With PBEsol, we obtain for neutral interstitial Cu in CuCoCr$_4$S$_8$ (space group F$\bar{4}$3m, cubic) (28-atom host supercell, chemical potentials taken from the elemental phases) (remark: doubtful) a formation energy of 0.95 eV.
Calculations on a (0 1 0)-oriented cementite-type Cr$_3$C surface (13.2 Å thin film) with HSE06 (remark: doubtful: it includes the strain energy of another functional's geometry) yield a surface energy of 3.72 J/m².